DFT results

| formula | space group | system | functional | remark | result |
|---|---|---|---|---|---|
| InAu2Bi | Pmmn | Pb substituting for In, 1 in 8 | HSE06 | - | mean density of states in a window of roughly ±0.4 eV centred on EF 0.340 states/eV per atom |
| Ti3FeAl3Si2 | P31m | neutral Si vacancy, 27-atom cell | BEEF-vdW | - | mean density of states in a window of roughly ±0.4 eV centred on EF 0.801 states/eV per atom |
| NbCo2Cu | Fm-3m | - | OFR2 | - | mean density of states in a window of roughly ±0.4 eV centred on EF 0.570 states/eV per atom |
| ordered YGa0.75Al0.25 | Pmm2 | neutral Y vacancy (next to 2 Al and 5 Ga), 32-atom cell | HSE06 | - | mean density of states in a window of roughly ±0.4 eV centred on EF 0.565 states/eV per atom |
| BaMoO3 | P6_3/mmc | neutral Ba vacancy (site 1 of 2), 40-atom cell | PBEsol | - | mean density of states in a window of roughly ±0.4 eV centred on EF 0.376 states/eV per atom |
| MoCoPt14 | P4/mmm | neutral Pt vacancy (site 3 of 5), 32-atom cell | optPBE-vdW | - | mean density of states in a window of roughly ±0.4 eV centred on EF 1.311 states/eV per atom; spin polarisation of the electronic states near the Fermi level -9.40 %; largest atomic spin magnetic moment 1.973 μB |
| CrMnRh4Al2 | P4/mmm | W-for-Cr substitution, 1 in 4 | PBEsol | - | mean density of states in a window of roughly ±0.4 eV centred on EF 0.571 states/eV per atom; spin polarisation of the electronic states near the Fermi level 58.01 %; net magnetic moment of the simulation cell (spin only) 27.53 μB; largest atomic spin magnetic moment 3.644 μB |
| Zr4GaC | P4/mcc | - | WC | - | mean density of states in a window of roughly ±0.4 eV centred on EF 0.914 states/eV per atom |
| BaPtAl6 | P4/mmm | neutral interstitial H atom, 32-atom cell | mBEEF | - | mean density of states in a window of roughly ±0.4 eV centred on EF 0.278 states/eV per atom |
| HfZrPt2Pd4 | P4/mmm | - | PBEsol | - | mean density of states in a window of roughly ±0.4 eV centred on EF 0.425 states/eV per atom; mixing energy relative to HfPtPd2 and ZrPtPd2 in the P4/mmm structure 1.108 meV per atom |
| Zr5Mo | P4/mmm | - | LDA | - | mean density of states in a window of roughly ±0.4 eV centred on EF 1.520 states/eV per atom |
| Pd5HgSe | P4/mmm | I-for-Se substitution, 1 in 4 | optPBE-vdW | - | mean density of states in a window of roughly ±0.4 eV centred on EF 0.412 states/eV per atom |
| 2H-NbS2 | P63/mmc | P substituting for S, 25% P | TM | - | mean density of states in a window of roughly ±0.4 eV centred on EF 0.500 states/eV per atom |
| CrWCN | P3m1 | - | rMS-RPBEl | - | mean density of states in a window of roughly ±0.4 eV centred on EF 0.526 states/eV per atom |
| Y2CrMoCSi2 | Cm | W-for-Cr substitution, 1 in 4 | r²SCAN+rVV10 | - | mean density of states in a window of roughly ±0.4 eV centred on EF 0.353 states/eV per atom |
| Sr2AgCu3Sb4 | P-4m2 | neutral Cu-on-Sb antisite (site 3 of 3), 40-atom cell | r²SCAN+D4+SOC | - | mean density of states in a window of roughly ±0.4 eV centred on EF 0.283 states/eV per atom |
| NbTi5Si6 | Immm | Ge-for-Si substitution (site 1 of 3), 1 in 12 | PBEsol | - | mean density of states in a window of roughly ±0.4 eV centred on EF 0.599 states/eV per atom |
| Sr2Pt2SiGe5 | Amm2 | - | LAK | - | mean density of states in a window of roughly ±0.4 eV centred on EF 0.305 states/eV per atom |
| A15 Ti3Pt | - | - | PBEsol | - | mean density of states in a window of roughly ±0.4 eV centred on EF 1.211 states/eV per atom |
| IrCu2Al4 | Cmmm | Ag-for-Cu substitution, 25% Ag | HSE12s | - | mean density of states in a window of roughly ±0.4 eV centred on EF 0.197 states/eV per atom |
| La3Pd2Si2N3 | I4/mmm | - | HSEsol | - | mean density of states in a window of roughly ±0.4 eV centred on EF 0.269 states/eV per atom |
| Zr3Ge | I-4 | Nb-for-Zr substitution (13-fold site), 4.17% Nb | HSE06 | - | mean density of states in a window of roughly ±0.4 eV centred on EF 0.714 states/eV per atom |
| Sr2Zn4GeSi3 | P-4m2 | Al substituting for Si (4-fold site), 1 in 12 | HSE06 | doubtful | mean density of states in a window of roughly ±0.4 eV centred on EF 0.154 states/eV per atom |
| WMo5N3 | P3m1 | neutral N vacancy (site 1 of 3), 36-atom cell | r²SCAN+SOC | - | mean density of states in a window of roughly ±0.4 eV centred on EF 0.597 states/eV per atom |
| Sr2Pt3Al4Ge | P-4m2 | - | r²SCAN+SOC | - | mean density of states in a window of roughly ±0.4 eV centred on EF 0.452 states/eV per atom |
| LaYBiTe | R3m | - | HSE12s | - | mean density of states in a window of roughly ±0.4 eV centred on EF 0.368 states/eV per atom |
| ScRh6As4 | P-6m2 | neutral Rh vacancy (11-fold site), 33-atom cell | PBEsol | - | mean density of states in a window of roughly ±0.4 eV centred on EF 0.514 states/eV per atom |
| Ca6AgGa5 | Cmmm | - | PBEsol | - | mean density of states in a window of roughly ±0.4 eV centred on EF 0.503 states/eV per atom; modulus of rigidity (Hill average) 27.18 GPa; polycrystalline Young's modulus (Hill) 67.18 GPa; VRH Poisson's ratio 0.236; longitudinal sound speed in the polycrystalline material 4.391 km/s; S-wave velocity of the polycrystalline material 2.583 km/s |
| W3Nb3Pt2 | P-4m2 | - | r2SCAN | - | mean density of states in a window of roughly ±0.4 eV centred on EF 0.988 states/eV per atom |
| SrLa2AlO | P2/m | - | SG4 | - | mean density of states in a window of roughly ±0.4 eV centred on EF 0.567 states/eV per atom |
| La3YSb4 | Cmmm | - | MVS | - | mean density of states in a window of roughly ±0.4 eV centred on EF 0.081 states/eV per atom |
| α-NbPd3 | - | Cd-for-Nb substitution, 1 in 9 | HSE06 | - | mean density of states in a window of roughly ±0.4 eV centred on EF 0.347 states/eV per atom |